Relaxed structures from a DFT study of these cases:
- an N dangling bond (backed by two Si) with O in place of the N near the interface of Si3N4 on the polar faces of GaN
- an N dangling bond (backed by two Si) near the interface of Si3N4 on the polar faces of GaN

They can include metastable forms and reference structures, such as a clean host or a free molecule. Learned potentials proposed many of the starting structures, and made any amorphous part.

A periodic cell (Ga75H20N145OSi50), relaxed in r2SCAN:
291
Lattice="11.4786 0 0 -0.4415 11.4701 0 -0.2932 -0.2245 23.9293" pbc="T T T"
H 7.242 10.297 0.023
N 10.16 1.228 0.444
N 0.032 6.626 0.547
N 9.183 4.402 0.687
N 1.685 0.429 0.841
N 6.992 1.962 0.798
N 3.838 2.711 0.842
N 0.761 3.563 0.839
N 6.131 4.977 0.767
N 2.167 8.854 0.832
N 10.538 9.632 0.784
N 4.302 11.087 0.784
N 3.057 5.773 0.865
N 8.303 7.352 0.928
N 5.264 8.075 0.895
N 7.416 10.4 1.012
Ga 8.737 2.495 1.252
Ga 10.134 7.837 1.349
Ga 9.231 10.969 1.317
Ga 6.529 0.27 1.45
Ga 0.402 1.675 1.36
Ga 5.691 3.168 1.411
Ga 10.95 4.872 1.422
Ga 4.751 6.258 1.416
Ga 1.784 7.026 1.367
Ga 0.84 10.18 1.387
Ga 3.371 0.898 1.457
Ga 2.583 4.083 1.467
Ga 7.845 5.557 1.462
Ga 3.916 9.335 1.494
Ga 6.998 8.611 1.56
N 0.355 1.737 3.337
N 8.795 2.501 3.27
N 10.966 4.829 3.341
N 10.105 7.844 3.312
N 9.219 10.934 3.297
N 6.532 0.193 3.403
N 3.472 0.944 3.406
N 5.653 3.256 3.37
N 2.569 3.999 3.409
N 7.874 5.546 3.382
N 4.814 6.313 3.385
N 1.692 7.086 3.352
N 3.908 9.36 3.413
N 0.813 10.12 3.361
N 7.001 8.609 3.464
Ga 1.68 0.447 3.99
Ga 10.09 1.233 3.992
Ga 7.011 1.992 3.962
Ga 3.9 2.73 4.03
Ga 0.802 3.505 3.999
Ga 9.209 4.263 3.983
Ga 6.1 5.026 4.022
Ga 3.023 5.803 3.984
Ga -0.053 6.599 4.017
Ga 8.35 7.332 4.018
Ga 2.12 8.859 4.023
Ga 10.529 9.644 3.977
Ga 7.455 10.424 4.008
Ga 5.228 8.079 4.059
Ga 4.342 11.154 4.058
N 7.005 1.983 5.933
N 9.213 4.27 5.934
N 3.02 5.801 5.948
N 10.527 9.644 5.937
N 1.686 0.453 5.961
N 10.091 1.219 5.956
N 3.9 2.738 5.979
N 0.807 3.506 5.953
N 6.112 5.028 5.963
N -0.068 6.579 5.963
N 8.341 7.34 5.959
N 5.225 8.091 5.993
N 2.128 8.872 5.972
N 7.453 10.41 5.96
N 4.341 11.156 6.001
Ga 6.558 0.204 6.601
Ga 3.443 0.961 6.626
Ga 0.378 1.726 6.624
Ga 8.762 2.487 6.588
Ga 5.671 3.239 6.595
Ga 2.575 4.019 6.6
Ga 10.978 4.784 6.59
Ga 7.882 5.548 6.564
Ga 4.782 6.295 6.602
Ga 1.711 7.082 6.595
Ga 10.101 7.874 6.602
Ga 7.002 8.621 6.579
Ga 3.893 9.367 6.615
Ga 0.807 10.148 6.624
Ga 9.214 10.908 6.613
N 8.758 2.49 8.541
N 5.664 3.232 8.546
N 10.99 4.787 8.541
N 7.877 5.561 8.501
N 4.786 6.284 8.549
N 1.717 7.084 8.536
N 6.995 8.622 8.523
N 6.545 0.189 8.563
N 3.442 0.962 8.582
N 0.387 1.722 8.594
N 2.576 4.014 8.557
N 10.107 7.9 8.551
N 3.891 9.352 8.554
N 0.815 10.146 8.596
N 9.214 10.905 8.574
Ga 9.203 4.295 9.125
Ga -0.055 6.596 9.137
Ga 8.333 7.349 9.122
Ga 5.232 8.077 9.143
Ga 10.09 1.224 9.204
Ga 6.99 1.974 9.189
Ga 3.893 2.746 9.221
Ga 0.832 3.507 9.239
Ga 6.126 5.012 9.159
Ga 3.01 5.794 9.201
Ga 2.132 8.855 9.225
Ga 7.442 10.393 9.191
Ga 4.315 11.137 9.18
Ga 1.701 0.441 9.295
Ga 10.544 9.675 9.287
N 9.195 4.334 11.049
N 8.345 7.37 11.037
N 10.069 1.239 11.143
N 6.139 4.978 11.112
N 3.002 5.793 11.148
N -0.059 6.63 11.057
N 5.244 8.039 11.08
N 4.275 11.088 11.117
N 6.988 1.955 11.157
N 3.89 2.753 11.178
N 0.825 3.525 11.224
N 2.144 8.828 11.182
N 7.43 10.387 11.161
N 1.71 0.428 11.276
N 10.553 9.734 11.322
Ga 10.961 4.859 11.635
Ga 6.475 0.149 11.716
Ga 8.772 2.555 11.692
Ga 7.87 5.615 11.714
Ga 4.793 6.243 11.707
Ga 10.093 7.889 11.733
Ga 6.998 8.579 11.705
Ga 5.663 3.211 11.777
Ga 1.675 7.045 11.817
Ga 3.931 9.276 11.752
Ga 3.484 0.958 11.871
Ga 0.351 1.721 11.902
Ga 2.588 4.043 11.924
Ga 9.13 10.997 11.867
Ga 0.929 10.103 12.01
H 3.767 1.109 13.449
H 0.238 1.631 13.437
N 8.93 2.941 13.542
N 6.111 -0.012 13.551
N 10.817 5.16 13.582
N 8.09 5.757 13.631
N 4.991 6.082 13.606
N 10.005 7.784 13.63
N 6.983 8.255 13.593
N 1.409 7.116 13.742
N 4.062 8.668 13.745
N 2.9 4.261 13.813
N 9.034 -0.014 13.936
N 5.557 3.122 13.874
H 0 4.468 13.935
N 1.573 9.807 13.959
H 6.523 3.392 14.099
Si 9.159 4.553 14.069
H 4.271 9.604 14.126
Si 8.404 7.399 14.15
Si 5.492 7.589 14.196
Si -0.205 6.81 14.269
Si 4.52 4.632 14.362
Si 2.386 8.328 14.483
H 9.334 10.957 14.482
Si 5.606 1.319 14.575
Si 6.969 11.168 14.621
Si 8.849 1.708 14.704
O 0.552 3.463 15.237
Si 0.9 10.595 15.248
N 7.269 1.366 15.281
Si 2.137 3.89 15.286
N 1.522 0.806 15.501
N 9.241 4.329 15.737
N 10.674 10.637 15.669
N 4.657 0.458 15.903
N 10.131 1.851 15.884
N 3.329 2.736 15.865
N 5.694 7.636 15.907
N 8.472 7.846 15.856
N 6.592 10.163 15.926
N -0.382 6.774 16.018
N 4.704 4.816 16.09
Si 10.638 3.462 16.171
N 2.805 8.035 16.173
Si -0.094 0.798 16.263
Si 3.016 1.165 16.283
H 9.082 5.124 16.343
N 1.96 5.256 16.405
Si 7.04 8.575 16.44
Si 9.81 7.574 16.897
Si 4.377 7.919 16.904
N 1.291 10.026 16.894
Si 5.274 10.857 16.917
Si 4.523 3.33 16.986
H 6.416 2.057 17.065
Si 3.452 5.386 17.209
Si 0.507 5.745 17.162
Si -0.364 10.193 17.293
N 4.25 9.571 17.529
N 11.084 4.19 17.623
Si 2.511 9.161 17.602
N 5.685 2.35 17.719
H 6.815 6.033 17.836
N 2.594 1.337 17.934
N 10.306 8.908 17.936
N -0.15 0.311 17.992
N 9.402 6.422 18.088
N 4.072 6.69 18.106
N 6.855 0.112 18.173
N 3.492 3.995 18.208
N 7.087 8.757 18.153
H 2.065 0.59 18.357
N 0.607 6.74 18.595
H 8.737 2.13 18.665
Si 7.93 5.979 18.794
Si 2.67 2.719 18.943
Si 7.373 10.351 18.88
N 9.642 2.194 19.124
Si 10.064 3.873 19.057
Si 5.912 1.264 19.153
N 8.357 4.415 19.338
N 2.111 8.842 19.337
Si 10.365 0.674 19.415
Si 10.568 6.501 19.376
N 8.982 10.661 19.502
Si 10.113 9.286 19.641
Si 6.505 8.116 19.721
Si 4.28 6.268 19.83
Si 1.608 7.261 19.948
N 4.978 -0.075 19.954
N 1.296 3.017 19.97
N 3.812 2.29 20.127
N 10.929 4.967 20.08
N 5.43 4.892 20.171
N 7.501 6.85 20.247
N 2.568 5.853 20.278
N 9.9 7.762 20.318
N 4.898 7.915 20.277
N 6.642 9.745 20.319
N 6.401 2.464 20.368
Si 7.117 4.028 20.439
N 2.143 0.31 20.513
Si 1.125 4.644 20.618
N -0.026 9.88 20.595
Si 1.719 10.055 20.586
Si 3.777 0.73 20.802
Si 4.896 3.358 20.758
Si 4.782 9.727 20.807
N 10.989 0.926 21.136
Si 1.129 1.588 21.059
H -0.388 10.693 21.112
Si 8.696 7.364 21.472
H 0.163 8.225 21.525
N 0.705 7.362 21.567
N 3.139 9.868 21.68
Si 7.262 10.087 21.919
N 8.364 0.278 22.148
N 7.365 4.293 22.177
N 0.775 4.823 22.326
N 8.206 8.738 22.322
N 4.518 3.629 22.417
N 9.548 6.02 22.365
N 5.532 10.139 22.407
H 7.564 0.816 22.502
N 4.08 0.931 22.477
Si 9.804 1.252 22.501
N 1.675 2.293 22.542
N 10.122 3.027 22.522
H 5.497 6.114 22.567
Si -0.161 6.232 22.654
Si 8.97 4.389 22.84
Si 5.788 4.716 22.946
Si 3.429 2.398 23.05
Si 0.381 3.345 23.047
Si 4.052 10.819 22.963
H 1.931 8.627 23.739
H 10.173 9.392 23.692
H 7.955 7.281 23.846
H 5.009 7.906 23.804

A periodic cell (Ga75H20N145OSi50, charge +2), relaxed in r2SCAN:
291
Lattice="11.4786 0 0 -0.4415 11.4701 0 -0.2932 -0.2245 23.9293" pbc="T T T"
H 7.233 10.298 0.021
N 10.156 1.229 0.441
N 0.027 6.63 0.543
N 9.179 4.402 0.685
N 6.986 1.964 0.797
N 3.836 2.713 0.839
N 0.754 3.566 0.839
N 6.125 4.979 0.762
N 2.164 8.857 0.824
N 10.533 9.635 0.776
N 4.297 11.09 0.782
N 1.68 0.442 0.89
N 3.047 5.774 0.908
N 8.296 7.353 0.923
N 5.259 8.079 0.887
N 7.411 10.402 1.008
Ga 8.732 2.498 1.258
Ga 9.224 10.969 1.319
Ga 0.374 1.693 1.375
Ga 5.69 3.173 1.417
Ga 10.94 4.876 1.426
Ga 4.767 6.267 1.417
Ga 1.761 7.043 1.378
Ga 10.122 7.841 1.351
Ga 0.829 10.166 1.387
Ga 6.528 0.269 1.455
Ga 3.391 0.905 1.469
Ga 2.569 4.061 1.476
Ga 7.843 5.56 1.463
Ga 3.914 9.337 1.496
Ga 6.995 8.614 1.561
N 0.35 1.74 3.339
N 8.79 2.502 3.267
N 10.961 4.831 3.34
N 1.688 7.088 3.349
N 10.101 7.846 3.308
N 9.215 10.936 3.294
N 6.528 0.196 3.402
N 3.467 0.946 3.408
N 5.649 3.257 3.369
N 2.565 4.003 3.409
N 7.868 5.547 3.379
N 4.805 6.314 3.378
N 3.904 9.363 3.41
N 0.811 10.125 3.352
N 6.996 8.61 3.461
Ga 1.675 0.449 3.999
Ga 10.081 1.232 3.996
Ga 7.008 1.993 3.969
Ga 3.899 2.733 4.035
Ga 0.794 3.51 4.005
Ga 9.203 4.265 3.986
Ga 6.098 5.027 4.023
Ga 3.019 5.807 3.995
Ga -0.061 6.601 4.02
Ga 8.346 7.333 4.019
Ga 2.119 8.864 4.025
Ga 10.523 9.646 3.977
Ga 7.451 10.424 4.01
Ga 5.225 8.084 4.06
Ga 4.342 11.154 4.062
N 7.002 1.985 5.934
N 9.209 4.271 5.933
N 3.017 5.803 5.949
N 10.526 9.646 5.933
N 1.683 0.454 5.962
N 10.088 1.221 5.954
N 3.896 2.74 5.979
N 0.805 3.507 5.954
N 6.107 5.03 5.961
N -0.07 6.58 5.961
N 8.339 7.342 5.956
N 5.221 8.092 5.99
N 2.124 8.874 5.969
N 7.45 10.412 5.958
N 4.337 11.158 6.001
Ga 6.556 0.205 6.601
Ga 3.44 0.962 6.628
Ga 0.374 1.727 6.627
Ga 8.759 2.489 6.589
Ga 5.669 3.241 6.596
Ga 2.571 4.021 6.604
Ga 10.973 4.787 6.59
Ga 7.88 5.551 6.563
Ga 4.779 6.298 6.604
Ga 1.706 7.083 6.596
Ga 10.098 7.876 6.6
Ga 7 8.622 6.577
Ga 3.89 9.368 6.613
Ga 0.803 10.149 6.626
Ga 9.212 10.909 6.611
N 8.756 2.49 8.541
N 5.661 3.233 8.548
N 10.988 4.787 8.541
N 7.874 5.562 8.5
N 1.715 7.085 8.537
N 10.105 7.901 8.549
N 6.993 8.623 8.52
N 6.543 0.189 8.562
N 3.44 0.964 8.583
N 0.386 1.723 8.595
N 2.574 4.015 8.56
N 4.783 6.285 8.551
N 3.888 9.353 8.553
N 0.814 10.148 8.597
N 9.213 10.907 8.571
Ga 9.2 4.295 9.121
Ga -0.058 6.598 9.133
Ga 8.331 7.351 9.118
Ga 5.232 8.079 9.139
Ga 10.088 1.224 9.201
Ga 6.99 1.973 9.185
Ga 3.892 2.747 9.217
Ga 0.827 3.508 9.236
Ga 6.125 5.014 9.154
Ga 3.009 5.795 9.198
Ga 2.13 8.857 9.219
Ga 7.442 10.392 9.183
Ga 4.314 11.138 9.174
Ga 1.699 0.444 9.293
Ga 10.541 9.675 9.28
N 9.193 4.334 11.047
N 8.344 7.371 11.036
N 10.07 1.241 11.143
N 6.139 4.981 11.111
N -0.061 6.631 11.056
N 5.244 8.039 11.08
N 4.274 11.089 11.115
N 6.988 1.953 11.156
N 3.89 2.754 11.184
N 0.824 3.526 11.227
N 3.003 5.792 11.154
N 2.143 8.826 11.181
N 7.431 10.386 11.155
N 1.713 0.432 11.283
N 10.552 9.734 11.319
Ga 10.957 4.86 11.628
Ga 6.478 0.145 11.704
Ga 8.771 2.555 11.688
Ga 7.872 5.616 11.704
Ga 4.797 6.245 11.698
Ga 10.091 7.89 11.725
Ga 6.999 8.581 11.699
Ga 3.93 9.277 11.74
Ga 5.668 3.213 11.762
Ga 1.672 7.046 11.804
Ga 3.489 0.956 11.864
Ga 0.347 1.722 11.904
Ga 2.587 4.04 11.904
Ga 9.13 10.997 11.855
Ga 0.922 10.103 11.993
H 0.235 1.639 13.441
N 6.114 -0.029 13.541
H 3.815 1.123 13.453
N 8.919 2.943 13.542
N 10.809 5.158 13.58
N 8.084 5.762 13.629
N 4.992 6.082 13.609
N 10.004 7.777 13.628
N 6.981 8.261 13.593
N 1.415 7.099 13.744
N 4.059 8.664 13.745
N 2.915 4.264 13.831
N 9.034 -0.014 13.933
N 5.561 3.123 13.879
H -0.012 4.458 13.925
N 1.561 9.789 13.958
H 6.533 3.381 14.094
Si 9.152 4.552 14.067
Si 8.4 7.403 14.149
H 4.269 9.604 14.119
Si 5.492 7.598 14.195
Si -0.21 6.801 14.268
Si 4.555 4.628 14.372
Si 5.603 1.309 14.544
Si 2.39 8.323 14.476
H 9.335 10.956 14.473
Si 6.971 11.16 14.612
Si 8.844 1.704 14.696
O 0.546 3.478 15.246
Si 0.89 10.584 15.244
N 7.26 1.359 15.27
Si 2.117 3.919 15.307
N 1.52 0.798 15.492
N 9.233 4.336 15.739
N 10.667 10.636 15.668
N 4.653 0.471 15.892
N 10.126 1.855 15.882
N 3.3 2.758 15.875
N 5.694 7.632 15.908
N 8.471 7.847 15.857
N 6.587 10.161 15.923
N -0.381 6.776 16.02
N 4.716 4.814 16.098
Si 10.625 3.465 16.176
N 2.809 8.03 16.174
Si -0.103 0.797 16.256
Si 3.012 1.161 16.264
H 9.071 5.134 16.34
N 1.964 5.274 16.418
Si 7.039 8.575 16.439
Si 9.808 7.576 16.897
Si 4.383 7.919 16.906
N 1.285 10.021 16.89
Si 5.278 10.868 16.907
Si 4.532 3.333 16.989
H 6.413 2.048 17.063
Si 3.461 5.394 17.218
Si 0.497 5.751 17.168
Si -0.37 10.194 17.291
N 4.238 9.58 17.511
N 11.082 4.194 17.628
Si 2.503 9.162 17.604
N 5.672 2.329 17.713
H 6.818 6.03 17.835
N 2.585 1.342 17.918
N 10.305 8.907 17.938
N -0.147 0.313 17.991
N 9.406 6.426 18.096
N 4.078 6.694 18.111
N 6.847 0.11 18.171
N 3.493 3.992 18.204
N 7.08 8.757 18.152
H 1.98 0.624 18.292
N 0.606 6.741 18.602
H 8.742 2.131 18.658
Si 7.932 5.978 18.794
Si 2.67 2.713 18.943
Si 7.37 10.351 18.88
N 9.643 2.195 19.125
Si 10.064 3.872 19.061
Si 5.903 1.254 19.157
N 8.363 4.417 19.344
N 2.112 8.84 19.335
Si 10.364 0.675 19.414
Si 10.569 6.505 19.385
N 8.979 10.664 19.497
Si 10.108 9.292 19.638
Si 6.507 8.12 19.721
Si 4.287 6.272 19.836
Si 1.611 7.261 19.949
N 4.977 -0.087 19.955
N 1.309 3.017 19.98
N 3.829 2.277 20.105
N 10.943 4.968 20.082
N 5.432 4.891 20.163
N 7.506 6.855 20.247
N 2.573 5.853 20.278
N 9.895 7.767 20.324
N 4.9 7.915 20.28
N 6.644 9.747 20.32
N 6.402 2.465 20.357
Si 7.123 4.026 20.441
N 2.141 0.311 20.502
Si 1.141 4.645 20.623
N -0.028 9.876 20.595
Si 1.718 10.055 20.582
Si 3.775 0.723 20.797
Si 4.896 3.358 20.752
Si 4.783 9.722 20.812
N 10.986 0.922 21.135
Si 1.124 1.581 21.06
H -0.394 10.682 21.122
Si 8.692 7.363 21.484
H 0.166 8.229 21.526
N 0.696 7.357 21.558
N 3.134 9.868 21.679
Si 7.261 10.09 21.921
N 8.359 0.281 22.147
N 7.36 4.291 22.175
N 0.782 4.821 22.332
N 8.204 8.739 22.326
N 4.509 3.629 22.408
N 9.548 6.014 22.36
N 5.529 10.138 22.407
H 7.56 0.816 22.509
N 4.075 0.93 22.472
Si 9.799 1.251 22.501
N 10.12 3.028 22.516
N 1.667 2.278 22.55
H 5.487 6.111 22.557
Si -0.165 6.229 22.658
Si 8.965 4.386 22.842
Si 5.784 4.716 22.944
Si 3.429 2.395 23.05
Si 0.371 3.341 23.048
Si 4.052 10.819 22.965
H 1.93 8.627 23.731
H 10.162 9.392 23.684
H 7.945 7.283 23.843
H 5.008 7.911 23.797

A periodic cell (Ga75H20N145OSi50, charge +1, net moment 1 μB), relaxed in r2SCAN:
291
Lattice="11.4786 0 0 -0.4415 11.4701 0 -0.2932 -0.2245 23.9293" pbc="T T T"
H 7.236 10.3 0.021
N 10.16 1.229 0.443
N 0.031 6.629 0.545
N 9.182 4.403 0.687
N 6.989 1.964 0.792
N 3.838 2.714 0.84
N 0.758 3.567 0.839
N 6.129 4.98 0.765
N 2.167 8.857 0.824
N 10.535 9.634 0.776
N 4.301 11.09 0.782
N 1.682 0.44 0.895
N 3.052 5.775 0.903
N 8.3 7.354 0.924
N 5.262 8.078 0.889
N 7.414 10.402 1.009
Ga 8.732 2.498 1.254
Ga 10.127 7.839 1.348
Ga 9.227 10.97 1.317
Ga 0.378 1.695 1.371
Ga 5.695 3.171 1.413
Ga 10.944 4.876 1.423
Ga 4.766 6.264 1.418
Ga 1.767 7.039 1.374
Ga 0.833 10.164 1.385
Ga 6.531 0.273 1.451
Ga 3.395 0.905 1.466
Ga 2.574 4.067 1.474
Ga 7.845 5.56 1.462
Ga 3.917 9.337 1.494
Ga 6.997 8.614 1.56
N 0.353 1.739 3.339
N 8.793 2.502 3.268
N 10.964 4.83 3.341
N 1.69 7.088 3.349
N 10.103 7.845 3.308
N 9.218 10.935 3.294
N 6.531 0.195 3.401
N 3.471 0.945 3.407
N 5.652 3.257 3.37
N 2.568 4.001 3.409
N 7.871 5.547 3.38
N 4.81 6.314 3.381
N 3.907 9.362 3.41
N 0.813 10.123 3.353
N 6.999 8.61 3.462
Ga 1.679 0.448 3.995
Ga 10.084 1.232 3.995
Ga 7.01 1.993 3.965
Ga 3.901 2.733 4.035
Ga 0.798 3.509 4.004
Ga 9.206 4.264 3.985
Ga 6.1 5.026 4.023
Ga 3.022 5.805 3.991
Ga -0.057 6.6 4.018
Ga 8.348 7.332 4.018
Ga 2.122 8.861 4.024
Ga 10.525 9.645 3.976
Ga 7.453 10.424 4.009
Ga 5.227 8.082 4.06
Ga 4.345 11.153 4.061
N 7.004 1.983 5.933
N 9.211 4.27 5.934
N 3.019 5.801 5.949
N 10.527 9.644 5.934
N 1.685 0.452 5.96
N 10.09 1.219 5.954
N 3.898 2.738 5.98
N 0.807 3.505 5.954
N 6.11 5.029 5.962
N -0.068 6.579 5.962
N 8.341 7.34 5.957
N 5.223 8.09 5.991
N 2.127 8.872 5.969
N 7.452 10.41 5.959
N 4.339 11.155 6.001
Ga 6.558 0.203 6.602
Ga 3.442 0.96 6.628
Ga 0.376 1.726 6.626
Ga 8.761 2.487 6.589
Ga 5.671 3.239 6.596
Ga 2.574 4.019 6.603
Ga 10.976 4.785 6.591
Ga 7.881 5.549 6.564
Ga 4.781 6.295 6.604
Ga 1.709 7.082 6.596
Ga 10.1 7.874 6.601
Ga 7.002 8.62 6.579
Ga 3.892 9.366 6.615
Ga 0.805 10.147 6.626
Ga 9.214 10.907 6.612
N 8.758 2.488 8.54
N 5.663 3.231 8.548
N 10.989 4.785 8.541
N 7.875 5.559 8.501
N 1.716 7.082 8.538
N 10.107 7.899 8.55
N 6.994 8.621 8.522
N 6.544 0.187 8.563
N 3.441 0.96 8.583
N 0.387 1.721 8.594
N 2.576 4.012 8.56
N 4.784 6.282 8.551
N 3.89 9.351 8.554
N 0.815 10.144 8.596
N 9.213 10.904 8.572
Ga 9.201 4.294 9.124
Ga -0.057 6.595 9.136
Ga 8.332 7.348 9.121
Ga 5.232 8.076 9.142
Ga 10.089 1.222 9.203
Ga 6.991 1.971 9.187
Ga 3.893 2.743 9.219
Ga 0.829 3.505 9.237
Ga 6.126 5.011 9.158
Ga 3.01 5.792 9.201
Ga 2.131 8.854 9.223
Ga 7.442 10.391 9.188
Ga 4.315 11.135 9.179
Ga 1.7 0.44 9.294
Ga 10.543 9.673 9.284
N 9.194 4.331 11.048
N 8.344 7.367 11.037
N 10.069 1.237 11.143
N 6.139 4.977 11.114
N -0.06 6.628 11.057
N 5.244 8.036 11.081
N 4.276 11.085 11.117
N 6.988 1.952 11.157
N 3.89 2.749 11.182
N 0.825 3.523 11.226
N 3.003 5.789 11.154
N 2.144 8.824 11.182
N 7.43 10.384 11.159
N 1.709 0.425 11.276
N 10.552 9.731 11.32
Ga 10.958 4.858 11.633
Ga 6.477 0.145 11.712
Ga 8.772 2.553 11.691
Ga 7.872 5.613 11.712
Ga 4.795 6.242 11.704
Ga 10.091 7.887 11.731
Ga 6.999 8.577 11.703
Ga 3.931 9.274 11.749
Ga 5.666 3.208 11.769
Ga 1.673 7.044 11.812
Ga 3.483 0.95 11.871
Ga 0.349 1.717 11.903
Ga 2.589 4.035 11.908
Ga 9.131 10.994 11.862
Ga 0.925 10.099 12.003
H 3.762 1.104 13.449
H 0.238 1.635 13.438
N 6.118 -0.015 13.548
N 8.924 2.94 13.543
N 10.811 5.157 13.581
N 8.084 5.756 13.632
N 4.987 6.081 13.61
N 10.006 7.779 13.629
N 6.983 8.255 13.592
N 1.416 7.097 13.745
N 4.061 8.664 13.746
N 2.916 4.252 13.829
N 9.04 -0.017 13.934
N 5.563 3.119 13.883
H -0.01 4.459 13.931
N 1.565 9.791 13.959
H 6.535 3.384 14.094
Si 9.153 4.55 14.07
H 4.269 9.602 14.125
Si 8.404 7.398 14.15
Si 5.493 7.594 14.198
Si -0.208 6.803 14.269
Si 4.552 4.629 14.375
Si 2.389 8.321 14.485
H 9.341 10.954 14.478
Si 5.626 1.314 14.571
Si 6.977 11.16 14.618
Si 8.855 1.703 14.7
O 0.549 3.475 15.243
Si 0.9 10.588 15.246
N 7.276 1.36 15.283
Si 2.121 3.914 15.309
N 1.528 0.802 15.494
N 9.236 4.331 15.74
N 10.675 10.638 15.669
N 4.661 0.473 15.897
N 10.136 1.853 15.882
N 3.31 2.758 15.876
N 5.695 7.634 15.909
N 8.473 7.845 15.856
N 6.592 10.161 15.926
N -0.381 6.773 16.019
N 4.716 4.817 16.099
Si 10.631 3.465 16.177
N 2.808 8.032 16.176
Si -0.091 0.798 16.26
Si 3.02 1.163 16.269
H 9.074 5.126 16.343
N 1.964 5.271 16.414
Si 7.042 8.574 16.442
Si 9.81 7.575 16.898
Si 4.381 7.924 16.906
N 1.292 10.025 16.892
Si 5.278 10.862 16.915
Si 4.537 3.337 16.996
H 6.422 2.057 17.067
Si 3.458 5.395 17.216
Si 0.503 5.751 17.168
Si -0.364 10.194 17.293
N 4.248 9.579 17.522
N 11.087 4.193 17.627
Si 2.511 9.163 17.602
N 5.689 2.347 17.72
H 6.818 6.032 17.837
N 2.597 1.344 17.923
N 10.307 8.908 17.936
N -0.143 0.314 17.991
N 9.406 6.423 18.091
N 4.079 6.695 18.11
N 6.856 0.113 18.172
N 3.493 3.994 18.205
N 7.087 8.757 18.154
H 2.026 0.609 18.316
N 0.608 6.743 18.599
H 8.739 2.132 18.664
Si 7.933 5.98 18.796
Si 2.672 2.717 18.945
Si 7.375 10.351 18.88
N 9.645 2.195 19.123
Si 10.066 3.874 19.061
Si 5.915 1.261 19.158
N 8.361 4.416 19.342
N 2.115 8.842 19.337
Si 10.366 0.675 19.412
Si 10.569 6.504 19.381
N 8.984 10.662 19.499
Si 10.114 9.287 19.641
Si 6.508 8.117 19.723
Si 4.285 6.273 19.836
Si 1.611 7.263 19.949
N 4.981 -0.077 19.956
N 1.304 3.018 19.976
N 3.82 2.287 20.12
N 10.936 4.968 20.084
N 5.431 4.892 20.169
N 7.503 6.851 20.249
N 2.572 5.853 20.277
N 9.902 7.764 20.322
N 4.901 7.917 20.281
N 6.645 9.747 20.32
N 6.404 2.465 20.369
Si 7.12 4.028 20.44
N 2.144 0.313 20.506
Si 1.132 4.647 20.619
N -0.023 9.88 20.594
Si 1.721 10.056 20.581
Si 3.778 0.728 20.799
Si 4.899 3.359 20.758
Si 4.786 9.727 20.808
N 10.989 0.926 21.135
Si 1.128 1.585 21.058
H -0.386 10.692 21.111
Si 8.697 7.365 21.474
H 0.167 8.226 21.526
N 0.709 7.362 21.568
N 3.139 9.871 21.679
Si 7.265 10.088 21.919
N 8.364 0.28 22.148
N 7.363 4.295 22.178
N 0.784 4.822 22.332
N 8.209 8.74 22.325
N 4.513 3.632 22.415
N 9.55 6.019 22.365
N 5.533 10.139 22.409
H 7.563 0.817 22.503
N 4.077 0.931 22.476
Si 9.802 1.253 22.497
N 10.122 3.029 22.521
N 1.669 2.279 22.551
H 5.492 6.114 22.564
Si -0.161 6.232 22.653
Si 8.969 4.391 22.841
Si 5.788 4.718 22.944
Si 3.431 2.398 23.049
Si 0.375 3.344 23.046
Si 4.055 10.82 22.961
H 1.932 8.625 23.731
H 10.162 9.39 23.684
H 7.951 7.284 23.843
H 5.011 7.911 23.799
